Computed values

rhombohedral Al8C3N4 in R-3m
functional: HISS
density of states within about 0.4 eV of the Fermi energy: 0.066 states/eV per atom

cubic niobium monoxide in Pm-3m, Rh_Nb center, 8.33% Rh
functional: HSE
density of states within about 0.4 eV of the Fermi energy: 0.271 states/eV per atom
spin polarization P close to the Fermi level: 5.18 %
net magnetic moment of the simulation cell (spin only): 1.371 μ_B
maximum site-projected spin moment: 0.990 μ_B